DFT results

According to PBEsol on r²SCAN geometries, Ir solute in HfN [No. 225] (rich limits set by the pure elements or spontaneous vacancies, ignoring other compounds) (remark: the same calculation in r2SCAN missed its lab check) has an equilibrium activation energy of diffusion by Hf vacancies, from its most stable site (Hf-rich) of 6.21 eV, an equilibrium activation energy of diffusion by N vacancies, from its most stable site (Hf-rich) of 3.38 eV, an equilibrium activation energy of diffusion by Hf vacancies, from its most stable site (N-rich) of 2.79 eV and an equilibrium activation energy of diffusion by N vacancies, from its most stable site (N-rich) of 7.55 eV.